DFT results

We ran HSE12 on YVO4 (space group Cmcm) (remark: doubtful: it includes the strain energy of another functional's geometry) and found that its ΔE relative to I41/amd is 79.66 meV atom⁻¹.